Computed values

| Formula | Symmetry | System | Functional | Remark | Surface formation energy [J/m²] |
|---|---|---|---|---|---|
| CdHg2Zn2Se5 | Imm2 | (100) surface, 8.3 Å film | DFT-PBEsol | - | 0.28 |
| (001)-oriented Hf₂Pd₂Au surface | Cmcm, No. 63 | d_slab = 9.7 Å | DFT-HSE06 | doubtful: it includes the strain energy of another functional's geometry | 1.62 |
| (110)-oriented Hf₂Nb₂Zn surface | I4/mmm, No. 139 | d_slab = 7.0 Å | DFT (LDA) | doubtful: it includes the strain energy of another functional's geometry | 2.13 |
| (100)-oriented PdPb₂ surface | I4/mcm, No. 140 | d_slab = 6.9 Å | DFT-PBEsol | - | 0.58 |
| (112̄0)-oriented VCo₂Si₃ surface | R3m, No. 160 | d_slab = 5.6 Å | DFT (LDA) | doubtful: it includes the strain energy of another functional's geometry | 2.46 |
| (100)-oriented Sr₈Ca surface | I4/mmm, No. 139 | d_slab = 12.4 Å | r2SCAN+rVV10 | - | 0.51 |
| Ti3Ir2NiInAl2 | Amm2 | (010) surface, 6.2 Å film | r2SCAN+rVV10 | - | 2.99 |
| (112̄0)-oriented V₄C₃ surface | R3̄m, No. 166 | d_slab = 5.8 Å | DFT-r2SCAN | - | 3.40 |
| Ba2SrS3 | P-3m1 | (10-10) surface, 3.8 Å film | DFT-r2SCAN | - | 0.79 |
| (001)-oriented Ti₅TaRu₆ surface | Immm, No. 71 | d_slab = 19.5 Å | PET-OMat-S (machine-learned potential) | - | 2.39 |
| (001)-oriented cryolite-type Na₃ScF₆ surface | - | d_slab = 12.2 Å | HISS | doubtful: it includes the strain energy of another functional's geometry | 0.41 |
| (100)-oriented AgSbS₂ surface | Pnma, No. 62 | d_slab = 6.2 Å | DFT-HSE06 | - | 0.35 |
| (010)-oriented Sr₃In₄Ga₂ surface | C2/m, No. 12 | d_slab = 7.3 Å | DFT-PBEsol | - | 0.76 |
| (112̄0)-oriented NiAl surface | P3m1, No. 156 | d_slab = 4.1 Å | DFT-r2SCAN | doubtful: it includes the strain energy of another functional's geometry | 1.83 |
| (101̄0)-oriented Y₂Pt₄InGa surface | P3̄m1, No. 164 | d_slab = 7.7 Å | HISS+SOC | doubtful: it includes the strain energy of another functional's geometry | 1.83 |
| (101̄0)-oriented O3-LiMoO₂ surface | - | d_slab = 4.0 Å | DFT-HSE06 | doubtful: it includes the strain energy of another functional's geometry | 1.65 |